Simulation summary

When SnRuIrO6 [#102] is calculated with HSE06, the calculated Eg^dir is 1.67 eV.

When Sc4AuGaC2 [#187] is calculated with r²SCAN, the plasma energy is 3.01 eV, the Fermi velocity vF (rms) is 3.24 ×10⁵ m/s, the ρλ is 22.9 ×10⁻¹⁶ Ω m², the lowest plasma frequency ωp is 0.99 eV, the maximum plasma energy ħω_p is 3.62 eV and the best-axis ρλ is 16.7 ×10⁻¹⁶ Ω m².

When Na4In3GaO8 [R-3m] is calculated with r²SCAN, the E_f is -1.90 eV per atom.

When LiPr(SO4)2 [#14] is calculated with r²SCAN, the first-neighbor distance r(S–O) is 1.45 angstrom, the first-neighbor distance r(Li–O) is 1.89 angstrom and the first-neighbor distance r(Pr–O) is 2.41 angstrom.

When Ca6Ir2Au [#71] is calculated with r²SCAN, the density of states at the Fermi energy including spin-orbit interaction is 0.43 per eV per atom.

We ran r²SCAN on Y2Au3Al4Si2 [#65] and found that its plasma energy is 4.45 eV, its Fermi velocity vF (rms) is 7.15 ×10⁵ m/s, its ρλ is 18.8 ×10⁻¹⁶ Ω m², its lowest plasma frequency ωp is 3.04 eV, its maximum plasma energy ħω_p is 5.27 eV and its best-axis ρλ is 14.5 ×10⁻¹⁶ Ω m².

We ran r²SCAN on CsPaB2O6 [#31] and found that its E_f is -3.00 eV per atom.

When NaCuSc2Cl8 [#2] is calculated with r2SCAN+rVV10, the electron effective mass parallel to the layers is 1.4 m0, the density of states effective mass for electrons is 5.2 m0, the conduction band effective density of states Nc at room temperature is 3e+20 cm^-3, the energy offset of the second conduction band from the first is 0.40 eV, the hole mass is 13 m0 and the hole eff. mass (in-plane) is 14 m0.

When Li2NpMoO6 [#146] is calculated with r²SCAN, the CBM effective mass is 3.10 m0.

We ran r²SCAN on ordered Cs1.5Na0.5ZnH4 [#164] and found that its density of states effective mass for electrons is 0.89 m0, its conduction band effective density of states Nc at room temperature is 2.1e+19 cm^-3, its energy offset of the second conduction band from the first is 0.57 eV, its hole mass is 1.5 m0, its density of states effective mass of holes is 3.1 m0 and its effective DOS Nv (T = 300 K) is 1.4e+20 cm^-3.

We ran r²SCAN on Ti2Ni4Al3 [P-3m1] and found that its L* (CIELAB colour) is 75, its a* (CIELAB colour) is 2, its CIELAB yellow-blue coordinate b* is -1 and its CIELAB chroma C* is 2.

When La2MnSb4 [#115] is calculated with r2SCAN+rVV10, the m(La) is 0.07 Bohr magnetons and the m(Mn) is 4.07 Bohr magnetons.

When Zr2IrGa [#11] is calculated with r²SCAN (remark: metallic, and in good metals electrons carry most of the heat), the ratio of bulk modulus to shear modulus is 2.55, the longitudinal wave velocity is 4.73 km s⁻¹, the shear sound velocity is 2.40 km s⁻¹, the mean acoustic wave velocity is 2.69 km s⁻¹, the Debye characteristic temperature is 299 K and the minimum lattice thermal conductivity κ_min is 0.74 W/(m K).

When Li2CuSn2 [#141] is calculated with r²SCAN, the absorption cross section per particle volume (C_abs/V) for a small sphere immersed in water, 400 to 700 nm is 13 μm²/μm³ and the absorption cross section per particle volume (C_abs/V) for a small sphere immersed in water, 700 to 1350 nm is 14 μm²/μm³.

When Ba6Ag2As [#14] is calculated with r²SCAN, the average Ba Bader charge is 0.89 e, the average Ag Bader charge is -1.70 e and the average As Bader charge is -1.95 e.

When Mg2MnPd8 [#12] is calculated with r²SCAN, the average Mg Bader charge is 1.60 e, the average Mn Bader charge is 0.96 e and the average Pd Bader charge is -0.52 e.

We ran r²SCAN on ordered TiCo2Ga0.5Al0.5 [#123] (remark: metallic, and in good metals electrons carry most of the heat) and found that its ratio of bulk modulus to shear modulus is 1.49, its longitudinal wave velocity is 6.77 km s⁻¹, its shear sound velocity is 4.03 km s⁻¹, its mean acoustic wave velocity is 4.46 km s⁻¹, its Debye characteristic temperature is 575 K and its minimum lattice thermal conductivity κ_min is 1.5 W/(m K).

When Mn2Pd2Au5 [#9] is calculated with r²SCAN, the mean Bader atomic volume of manganese is 11.1 Å³, the mean Bader atomic volume of palladium is 16.2 Å³ and the mean Bader atomic volume of gold is 18.5 Å³.

We ran r²SCAN on Co2PtSi2 [P4/mbm] and found that its average Co Bader charge is -0.28 e, its average Pt Bader charge is -0.68 e and its average Si Bader charge is 0.62 e.

We ran r²SCAN on LaScCu2As4 [#99] and found that its first-neighbor distance r(Cu–As) is 2.48 angstrom, its smallest arsenic–arsenic separation d_min is 2.75 angstrom, its first-neighbor distance r(Sc–As) is 2.90 angstrom and its first-neighbor distance r(La–As) is 3.03 angstrom.

We ran r²SCAN on MgPt7Sb2 [#139] and found that its first-neighbor distance r(Pt–Sb) is 2.69 angstrom and its first-neighbor distance r(Mg–Pt) is 2.79 angstrom.

We ran r²SCAN on Y6Mg23Te [Fm-3m] and found that its real part of the dielectric function at 633 nm is -9.6 and its imaginary part of the dielectric function at 633 nm is 22.

When CoGaAlO4 [#91] is calculated with r2SCAN+U, the zz component of the Co electric-field-gradient tensor in its principal axis system is 0.21 ×10²¹ V/m², the EFG asymmetry parameter η at the Co site is 0.58, the Co quadrupolar coupling magnitude is 2.12 MHz, the highest Co NQR frequency is 0.439 MHz, the zz component of the Ga electric-field-gradient tensor in its principal axis system is -2.91 ×10²¹ V/m² and the EFG asymmetry parameter η at the Ga site is 0.11.

We ran r²SCAN on AcZnAsO [#129] and found that its volume is 20.4 Å3/atom.

When Ag7TaS6 [#8] is calculated with r²SCAN, the first-neighbor distance r(Ta–S) is 2.28 angstrom and the first-neighbor distance r(Ag–S) is 2.47 angstrom.

When CaAu5Al [I-4m2] is calculated with r²SCAN, the maximum ρλ over the transport axes is 18.4 ×10⁻¹⁶ Ω m².

When Ba2AgPaS5 [#36] is calculated with r2SCAN+rVV10, the occupied Pa 5f band centre relative to the VBM is -1.84 eV, the electron occupation of the 3p subshell per sulfur atom is 4.8 and the occupied S 3p band centre relative to the VBM is -2.36 eV.

When SrPd2GaSb [#129] is calculated with r²SCAN, the electronic DOS at the Fermi energy is 0.59 per eV per atom.

When Ba4PdTaO8 [Cmmm] is calculated with HSE06, the largest absolute integrated magnetization in any Pd atomic sphere is 0.64 Bohr magnetons.

When AgSeO4 [#15] is calculated with r²SCAN, the valence band edge splitting ΔEv between spin channels is 0.93 eV and the fully spin-polarised energy range at the bottom of the conduction band is 2.08 eV.

When Rb3TaPo2S2 [#42] is calculated with r2SCAN shifted to the HSE06 gap + SOC, the calculated absorption onset relative to the band gap is 0.05 eV, the direct-transition absorption onset at α = 10 × 10⁴ cm⁻¹ is 2.66 eV, the optical absorption coefficient for vertical transitions at a wavelength of 589 nm is 4.4 per μm and the theoretical maximum power conversion efficiency of a 0.5 μm thick solar cell from direct absorption is 23.1 %.

We ran r²SCAN on CuAu2Zn8 [C2/m] and found that its L* (CIELAB colour) is 86, its a* (CIELAB colour) is 6, its CIELAB yellow-blue coordinate b* is 3 and its CIELAB chroma C* is 7.